Simulation summary

H2O2 adsorbed on bare α-quartz SiO2(0001), closed by siloxane bridges, coverage 0.70 per nm², intact | r2SCAN+rVV10 | sum of the net atomic Bader charges over the adsorbate: -0.01 e | vacuum level shift upon adsorption: 0.13 eV
SiH3Cl adsorbed on the F-precovered (14.5 nm⁻²), Si-terminated (112) surface of tetragonal MoSi2, periodic surface cell of 1.24 square nanometres | rev-vdW-DF2 (remark: the surface itself rearranges; the layer has a lower arrangement that the search missed; may include a further rebuilding of the surface) | Bader net charge Q_ads: 0.06 e | Δφ on adsorption: -0.33 eV | highest harmonic vibrational frequency of the adsorbate: 2211 cm^-1
CH2CHCO adsorbed on Rh(111) | rev-vdW-DF2 | Bader net charge Q_ads: -0.46 e | ΔΦ_ads at an area of 1.01 nm² per adsorbate: -0.25 eV | highest harmonic vibrational frequency of the adsorbate: 3032 cm^-1
Ru(ads) on Ru(0001) (Si precoverage: 15.7 atoms per nm²), periodic surface cell of 1.02 square nanometres | rev-vdW-DF2 (remark: the layer is metastable) | Bader net charge Q_ads: -1.00 e | Δφ on adsorption: -0.49 eV | highest harmonic vibrational frequency of the adsorbate: 200 cm^-1